Computed values

Sc-Os-Pb compound Sc$_2$OsPb (space group No. 123) by r2SCAN => density 9.75 g/cm³, energy relative to the most stable decomposition products 5 meV atom⁻¹, cohesive energy per atom 5.27 eV per atom, D(E$_F$) 0.25 per eV per atom
hafnium titanium oxide Hf$_2$TiO$_6$ (space group No. 136) by r2SCAN => magnetic moment 0.00 μB/atom
MgIn2S4 (space group P4122), (100) surface by r2SCAN+rVV10 (remark: may be polar) => surface formation energy 0.79 J/m2
Nb2Te2Se (space group P21/m) by r2SCAN => shear modulus G 36 GPa, Young modulus 90 GPa
zinc blende mercury telluride, temperature: 300 by Boltzmann equation in PBEsol (remark: without scattering by electrons) => average lattice thermal conductivity at 300 K from the Boltzmann transport equation (PBEsol) 1.89 W/m·K, smallest eigenvalue of κ$_{lat}$ (PBEsol, phonon BTE, T = 300 K) 1.89 W/m·K, ratio of highest to lowest directional lattice thermal conductivity at 300 K from the Boltzmann transport equation with PBEsol 1.00 [experiment: thermal conductivity 2.1 W/(m K) (zincblende, polycrystal, 293 K, lattice part)]
LiZn2InS4 (space group I-42m) by HSE06 => calculated lowest direct bandgap 3.27 eV, calculated band gap in the presence of spin-orbit coupling 3.24 eV
MgZn2Se3 (space group Cmc21), temperature: 900, bands: hse06, carriers: electrons, doping: 19 by strained cells' stresses (r2SCAN+rVV10) => longitudinal modulus used as AMSET input 93 GPa
Na-Ag-Tl compound Na$_5$Ag$_2$Tl$_5$ (space group No. 166), (01-18) surface by r2SCAN (remark: perhaps lowered by a distortion) => surface formation energy 0.37 J/m2